{"formula": "MgZnS2", "sg": "Pmc2_1", "xc": "r2SCAN", "elastic stiffness constant C44 [GPa]": 24.2, "elastic stiffness constant C55 [GPa]": 21.8, "elastic stiffness constant C66 [GPa]": 23.3}